* Y5Ge13 (Cmme): DFT-r2SCAN G 50 GPa, Young's modulus 122 GPa
* Ba3SrSi8 (P-3m1, trigonal): DFT-r2SCAN G 41 GPa, Young's modulus 99 GPa
* ThZr2GeO8 (C2, monoclinic): DFT-r2SCAN G 47 GPa, Young's modulus 129 GPa
* NiMn5N5 (C2/m, monoclinic): DFT-r2SCAN G 114 GPa, Young's modulus 280 GPa
* MgSn3Ge4Te8 (R3m, rhombohedral): r²SCAN+rVV10 G 21 GPa, Young's modulus 53 GPa
* Hg2Se5 (C2): r²SCAN+rVV10 G 13 GPa, Young's modulus 33 GPa
* NaInGeSe4 (I-4, tetragonal): r²SCAN+rVV10 G 10 GPa, Young's modulus 26 GPa
* V2W2O11 (P-1, triclinic): r²SCAN+U G 55 GPa, Young's modulus 136 GPa